Computed values

[r²SCAN] BaAg2Ge2 [I4/mmm]: formation enthalpy = -0.36 eV atom⁻¹